compound & symmetry & functional & highest zone-centre vibration of the computed cell [cm⁻¹] \\
\hline
Y5InN6 & P2/m & HSE & 592.3 \\